Calculated properties

Compound, Space group, System, Theory, Remark, Result
AgBiMg, "P4/nmm, tetragonal", "(001) surface, film thickness 6.9 Å", EV93, -, calculated energy gap 0.00 eV
H2O13Ti6, "C2/m, monoclinic", "neutral H-site vacancy, supercell of 42 atoms", DFT (PBEsol), -, cell spin magnetic moment 1 μ_B; maximum local spin moment 0.134 μ_B
YRh2Zn3, P6/mmm, "neutral Zn vacancy, 36-atom cell", r2SCAN meta-GGA, -, density of states within about 0.4 eV of the Fermi energy 0.607 states/eV per atom
Al7As6B2InN4, "Pm, monoclinic", -, SevenNet-0 (machine-learned potential), doubtful: it relaxed to a cell whose proportions differ from the given one's by over 8%, average volume per atom 16.4 Å³/atom
Al2InP3, "Cc, monoclinic", -, DFT-LDA, -, hole effective mass m_h* harmonically averaged over directions 0.286 m0
NiS6Ta2, -, "neutral Ta-site vacancy in a sheet, supercell of 27 atoms", r2SCAN meta-GGA, doubtful, work function 5.19 eV
Al2Co2Ni3, "C2/m, monoclinic", -, WC, -, magnetic moment per atom 0.44 μB/atom
O4SnSr2, "Cmce, orthorhombic", "Re substitutional on Sn, 1 in every 4 substituted", r2SCAN meta-GGA, -, energy of substitution 1.13 eV
Cl5IRu2, "Amm2, orthorhombic", "neutral Xe interstitial, supercell of 32 atoms", rVV10, -, density of states within about 0.4 eV of the Fermi energy 0.679 states/eV per atom
FeInSc2, "P4/mmm, tetragonal", "(110) surface, film thickness 4.5 Å", DFT-LDA, doubtful: it includes the strain energy of another functional's geometry, surface energy γ 1.48 J/m^2
CdCl6CsV, "P312, trigonal", "neutral H interstitial, supercell of 27 atoms", WC, -, cell spin magnetic moment 7 μ_B; maximum local spin moment 2.132 μ_B
AgGa4Ir3Sr2, "P-4m2, tetragonal", "neutral O interstitial, 30-atom cell, μ_i = μ_i(pure element)", r²SCAN+D3(BJ), doubtful: it includes the strain energy of another functional's geometry, formation energy -2.20 eV
CoFe2, "P-3m1, trigonal", "(10-10) surface, film thickness 6.9 Å", DFT (PBEsol), -, magnetic moment per atom 2.35 μB/atom
As3In5P2, "I-4m2, tetragonal", "(100) surface, film thickness 4.2 Å", DFT-LDA, doubtful: it includes the strain energy of another functional's geometry, surface energy γ 0.57 J/m^2
TbCu4In, F-43m, "Ag substituting for Cu, 1 in 16", r2SCAN meta-GGA, -, density of states within about 0.4 eV of the Fermi energy 0.296 states/eV per atom; spin polarisation of the electronic states near the Fermi level -44.53 %; cell spin magnetic moment 24.07 μ_B; maximum local spin moment 5.850 μ_B
Au2Bi3, "P6_3/mmc, hexagonal", "In substitutional on Au, 1 in every 12 substituted", r2SCAN meta-GGA, -, a-axis length 4.874 Å; c lattice constant 13.53 Å; mean dopant-site bond length (CN = 8) 3.141 Å; relative change in mean atomic volume 1.405 %
CuSn2, "Pnma, orthorhombic", "(001) surface, film thickness 5.9 Å", HISS+SOC, -, calculated energy gap 0.00 eV
Ba2F4O3W, "Cc, monoclinic", "H substitutional on O (site 2 of 3), 1 in every 12 substituted", WC, doubtful: it includes the strain energy of another functional's geometry, energy of substitution 4.16 eV
LaNi4Pd, "Cmmm, orthorhombic", "neutral Ni-site vacancy (11-fold site), 36-atom cell, μ_i = μ_i(pure element)", r2SCAN meta-GGA, -, formation energy 0.78 eV
C2InSZr4, "P-6m2, hexagonal", "(11-20) surface, film thickness 8.4 Å", HISS, doubtful: it includes the strain energy of another functional's geometry, surface energy γ 2.36 J/m^2
AlGa5Mg6, "Immm, orthorhombic", "(001) surface, film thickness 12.8 Å", HSE06 hybrid DFT, doubtful: it includes the strain energy of another functional's geometry, surface energy γ 0.69 J/m^2
AgGaMgPt, "F-43m, cubic", "(110) surface, film thickness 8.9 Å", r²SCAN+SOC, doubtful: it includes the strain energy of another functional's geometry, surface energy γ 0.89 J/m^2
Ca3Pd2As4, C2/m, -, rMS-RPBEl, -, density of states within about 0.2 eV of the Fermi energy 0.327 states/eV per atom
HfNi2Si8Ti, "P1, triclinic", "neutral Si-site vacancy (site 7 of 8), supercell of 36 atoms", DFT (PBEsol), -, density of states within about 0.4 eV of the Fermi energy 0.414 states/eV per atom
AsSb2Se2, "C2/m, monoclinic", -, r²SCAN+D3(BJ), -, average volume per atom 26.5 Å³/atom
Cd3SSe4Zn2, "Cm, monoclinic", "neutral interstitial Se, 30-atom cell, μ_i = μ_i(pure element)", HSE06 hybrid DFT, doubtful: it includes the strain energy of another functional's geometry, formation energy 1.89 eV
Cl2Lu2Pb, "R-3m, rhombohedral", "two-dimensional crystal, 1L", r²SCAN+rVV10, -, cleaving energy 0.22 J/m^2
CInZr3, "Pm-3m, cubic", "Nb substitutional on Zr, 4.17% Nb doping", DFT (PBEsol), -, density of states within about 0.4 eV of the Fermi energy 0.546 states/eV per atom
PdSc2Zn6, "C2/m, monoclinic", -, SevenNet-0 (machine-learned potential), doubtful: it relaxed to a cell whose proportions differ from the given one's by over 8%, formation energy from the elements -0.42 eV atom⁻¹
Pd5Zr3, "P4/mmm, tetragonal", "(110) surface, film thickness 12.2 Å", BEEF-vdW, doubtful: it includes the strain energy of another functional's geometry, surface energy γ 1.48 J/m^2
AuCaInMg, "C2/m, monoclinic", -, DFT (PBEsol), -, density of states within about 0.2 eV of the Fermi energy 0.442 states/eV per atom; Voigt–Reuss–Hill shear modulus 23.84 GPa; modulus of elasticity (Hill average) 62.50 GPa; Poisson's ratio (Voigt–Reuss–Hill average) 0.311; longitudinal sound speed in the polycrystalline material 3.598 km/s; transverse elastic wave velocity in the polycrystal 1.884 km/s
BiSbIn6S12, Pm, -, PET-OMAD-S (machine-learned potential), -, average volume per atom 22.8 Å³/atom